At the r2SCAN+D3(BJ) level, Al₄S₄TeSe [Cm] ((100) in-plane biaxial strain of -4.5%) shows an E_strain of 47.99 meV per atom and a mean in-plane stress (negative in compression) of -7.791 GPa.
At the rVV10 level, Ga₃Al₃TeSe₂S₃ [P31m] ((0001) in-plane biaxial strain of -1%) shows an E_strain of 1.689 meV per atom and a mean in-plane stress (negative in compression) of -1.098 GPa.
According to vdW-DF3-opt1, cubic Na₃Sb [Fm3̄m] (under uniaxial strain of +1% in the [001] direction, other dimensions fixed) has an E_strain of 0.205 meV per atom and a longitudinal stress in uniaxial tension (+) or compression (−) of 0.270 GPa.
At the MS1 level, MgGeP₂ [I4̄2d] (applied [100]–[001] shear of +0.75%) shows an E_strain of 0.202 meV per atom and a shear stress τ of 0.420 GPa.
At the PET-MAD-S 1.6 (machine-learned potential) level, AgLi₂LaP₂ [P3̄m1] (uniaxial strain ∥ [0001]: +1.5%) shows an E_strain of 1.352 meV per atom and a longitudinal stress in uniaxial tension (+) or compression (−) of 1.566 GPa.
According to rVV10, MgAg₂SnS₄ [P4̄2m] ((001) in-plane biaxial strain of -2%) has an E_strain of 2.832 meV per atom and a mean in-plane stress (negative in compression) of -0.944 GPa.
At the rev-vdW-DF2 level, SrCaBi₂O₆ [R3] ((101̄0) in-plane biaxial strain of -0.75%) shows an E_strain of 0.732 meV per atom and a mean in-plane stress (negative in compression) of -0.985 GPa.
At the PET-OMAD-S (machine-learned potential) level, Be₂Sn₂PAs₃ [C2] ((001) in-plane biaxial strain of +3%) shows an E_strain of 13.73 meV per atom and a mean in-plane stress (negative in compression) of 3.365 GPa.